Simulation summary

## Si(111)–OH (one Si–OH bond on each surface Si), Cl atom (in Cl3Zr; bonded to Zr; one of 3 alike) of reacted ZrCl4 (split into Cl3Zr (on O) and Cl (with no bond to the surface)), adsorption density 0.87 nm⁻²
r2SCAN on r2SCAN+rVV10 geometries results
remark: an idealized termination; other products may be lower
Bader charge of Cl (ground state): -0.57 e
Bader charge of Cl (with the core hole, counting its charge): 0.10 e
adsorbate's gain of Bader electrons with the core hole (which overstates the charge transfer): 0.19